First-principles data

tetragonal Sc2VRh5B2 [P4/mbm, #127], neutral Rh monovacancy (4-fold site), supercell of 40 atoms by r²SCAN+rVV10 -> electronic DOS in a window of about ±0.4 eV centered on the Fermi energy 0.430 states/eV per atom, spin polarization near EF 34.75 %, total magnetic moment per cell 5.438 μB, maximum site-projected spin moment 1.169 μB
cubic MoCoSi (110) [F-43m, #216], 3.9 Å thick layer by PET-OMat-S (machine-learned potential) -> surface energy per unit area 1.97 J m-2
tetragonal Ag3Cu [P4/nmm, #129] by HSE06 -> theoretical energy band gap 0.00 eV
ZrTiFe2Ir2Al2 [P-4m2], Pt substituting for Fe, 1 in 8 by r²SCAN (remark: doubtful) -> total magnetic moment per cell 2 μB, maximum site-projected spin moment 1.462 μB
TbB12 [Fm-3m] by HISS (remark: doubtful: the run may have ended in a false, metastable or unconverged electronic or spin state) -> electronic DOS in a window of about ±0.4 eV centered on the Fermi energy 0.189 states/eV per atom, maximum site-projected spin moment 6.339 μB
tetragonal CoPtCu (100) [I4mm, #107], 10.6 Å thick layer by HSE06 -> theoretical energy band gap 0.00 eV
Y2CuAl7 [P4mm], neutral Al vacancy (site 1 of 5), 30-atom cell by LDA -> electronic DOS in a window of about ±0.4 eV centered on the Fermi energy 0.347 states/eV per atom
TaRuAu [I4mm], (110) surface, 9.3 Å film by HSE06 (remark: doubtful: it includes the strain energy of another functional's geometry) -> surface energy per unit area 2.24 J m-2
tetragonal Ga2AlN3 [P-4m2, #115], neutral H at an interstitial site, 48-atom cell, μi = μi(pure element) by PET-OMat-S (machine-learned potential) -> ΔEf 1.47 eV
monoclinic ordered Sr0.25Ca0.75SnO3 [Pm, #6] by r²SCAN -> lattice parameter a 5.567 Å, b 7.949 Å, cell length c 5.700 Å
monoclinic ZrTe2 [C2/m, #12] by LDA -> electronic DOS in a window of about ±0.4 eV centered on the Fermi energy 0.330 states/eV per atom
monoclinic Sc3GaAl2N6 [Pm, #6], neutral N monovacancy (site 4 of 6), supercell of 24 atoms by r²SCAN+rVV10 -> theoretical largest energy gap near the Fermi level 1.124 eV, theoretical E_gap (HOMO-LUMO) 0.000 eV
monoclinic CdSnAsSb [Cc, #9] by PET-MAD-S 1.6+D3(BJ) (machine-learned potential) -> bulk elastic modulus 49 GPa
Mn4AlSnC2 [P-6m2], (11-20) surface, 7.3 Å film by HSE06 (remark: not the ground state; doubtful) -> work function φ 4.10 eV
triclinic Sc3AuO6 (100) [P-1, #2], 6.4 Å thick layer by HSE06 -> EA 2.92 eV
hexagonal MgPd3Au3 [P6_3/m, #176], Cu at the Pd position, sublattice concentration 1/12 by r²SCAN -> lattice parameter a 7.463 Å, cell length c 4.702 Å, average nearest-neighbor distance at the 12-coordinate dopant site 2.809 Å, volume change per atom -0.544 %
tetragonal LaRuIrB2 [I-4m2, #119], Mn at the Ru position, 20% Mn-doped by r²SCAN+SOC -> electronic DOS in a window of about ±0.4 eV centered on the Fermi energy 0.441 states/eV per atom
orthorhombic Ag3PSe4 [Pmn2_1, #31], Ru at the P position, sublattice concentration 1/4 by PBEsol (remark: doubtful: the moment doesn't fit the electron count, so bands are partly filled on this k-mesh) -> total magnetic moment per cell 0.852 μB, maximum site-projected spin moment 0.283 μB
WRu3Ge4 [R3], neutral Ge-on-Ru antisite, 32-atom cell, from the pure elements by AM05 (remark: doubtful: it includes the strain energy of another functional's geometry) -> ΔEf 1.80 eV
MnPd14Cu [P4/mmm], neutral Pd vacancy (site 3 of 5), 32-atom cell, from the pure elements by r²SCAN+rVV10 -> ΔEf 1.61 eV
cubic Rb2NaYCl6 [Fm-3m, #225] by r²SCAN -> aggregate compressional wave velocity VP 3.779 km/s, vt (polycrystal) 2.124 km/s, Debye temperature derived from elastic moduli 226.7 K
Ir2RhAl8 [Immm], (001) surface, 17.1 Å film by PBEsol -> theoretical energy band gap 0.00 eV
orthorhombic Li2TlCl3 (010) [Immm, #71], 10.2 Å thick layer by mBEEF -> theoretical energy band gap 4.58 eV
triclinic InCrBF6 [P1, #1], Cu at the Cr position, sublattice concentration 1/4 by PBEsol -> energy of substitution 1.19 eV